DFT results

1. TaB₂ (#191), diffusion of interstitial Fe: r2SCAN μ(Fe) in the lowest-energy state 0 μ_B, ground-state relaxation volume 17.5 Å3, minimum Fe-B distance in the ground state 1.90 angstrom
2. Pt (#225), iron impurity atom on the (111) facet, unreconstructed, with the B step (close-packed, with a triangular microfacet), on the vicinal (332) surface with terraces 12.8 Å wide, one Fe per 8.3 Å of step, with Fe in place of a top-layer Pt atom in the terrace's middle: LDA on rescaled PBEsol geometries μ(Fe) 3.1 μ_B